Ag at the Σ13 (510)[001] symmetric tilt grain boundary in bcc Mo, substituting for Mo, 1.32 solute atoms per nm²
functional: r2SCAN + Landauer transport
remark: this method missed its lab check on pure metals' clean boundaries; may not be converged
solute contribution to the specific grain boundary resistance: 0.215 fΩ m²
resistance-area product: 0.803 fΩ m²
1 − T̄ (T̄ = mean electron transmission probability): 49.8 %
ballistic Landauer conductance per unit area: 0.6195 ×10¹⁵ S/m²

bare GaSb(110), etch step (*Br)(*SbH)GaBr2 → the surface without it + GaBr3(g) (GaBr3 leaving; once the site has reacted with 3 HBr), 1.58 nm² cell
functional: RPBE//r2SCAN+rVV10
remark: not checked against measurements
reaction energy with the separated products as the final state: 0.34 eV

(111) face of bare platinum, ordered monolayer of the amine C8H19N (R-NH2 → RNH2*, R = octyl), surface density 5 molecules per nm², 1 in each cell
functional: optB88-vdW on rev-vdW-DF2 geometries
remark: not checked against measurements; noisy by about 0.05 eV
bare-substrate work function: 5.99 eV

gas-phase ligand exchange Rh(acac)(cod) + AlI3 → Rh(cod)I + Al(acac)I2, acac: acetylacetonate, cod: 1,5-cyclooctadiene
functional: r2SCAN-D4//ωB97X-D3(BJ)
remark: not checked against measurements; a far lower saddle may exist
enthalpy of the singlet transition state for step 1 of 2 relative to the separated reactants at 298 K: -28.7 kJ mol⁻¹

first transition state in the aqueous cleavage of the Ge-O bond of Ge(SiH3)3-OH (a cluster model of SiGe) by OH⁻, 3 further explicit waters, etchant at 1 mol/L, associative path; at this point: Ge-O forms and H transfer
functional: B3LYP-D4/C-PCM
Ge–O distance to the leaving group: 1.886 Å
abs(ν_imag): 680 cm^-1
Ge-O distance (forming bond): 2.730 Å
attack angle relative to the bond to the leaving group: 178 °

(111) face of bare silver, ordered monolayer of the phosphonic acid C11H25O4P (R-PO(OH)2 → RPO3H* + ½ H2, R = 11-hydroxyundecyl), surface density 3.47 molecules per nm², 1 in each cell
functional: rev-vdW-DF2
number of gauche dihedrals in the tail chains: 0 per cell
average number of bonds to the surface: 3 per molecule
mean bond length between adsorbate O and surface Ag: 2.40 Å

ferroelectric orthorhombic HfO2, pair made of N on the O site and N on the O site (N_O–N_O), charge -1, spin 1/2, on the O site with 3 Hf at a mean 2.10 Å and the O site with 4 Hf at a mean 2.18 Å, about C1 symmetry, nucleus: O with 4 Hf at 2.12 to 2.26 Å, 2.8 Å from the atom with the most spin
functional: r2SCAN on HSE06 geometries
remark: this charge is never the stable one; the electron may be partly the host's own; in a test radical the isotropic part was over 25% off the all-electron value
¹⁷O isotropic hyperfine coupling constant: -9.92 MHz
anisotropic ¹⁷O hyperfine coupling constant b (A∥ = a + 2b): -4.57 MHz

amorphous In-Ga-Zn oxide (In:Ga:Zn = 1:3:2), H atom (of a hydroxyl; nearest O at 1.002 and 1.68 Å; its O has Ga at 1.88 Å (which has 5 O), Zn at 1.96 Å (4 O)) at interstitial H (charge +1; as a hydroxyl; nearest metals Zn at 2.3 Å, Ga at 2.3 Å, Zn at 2.8 Å, Ga at 2.9 Å and Ga at 3.0 Å)
functional: LAK on r2SCAN geometries
remark: such values missed their lab check, which had only other elements; a learned potential made the glass; includes a lasting rearrangement of the glass
NQCC C_Q for ²H: 0.186 MHz
EFG tensor asymmetry: 0.12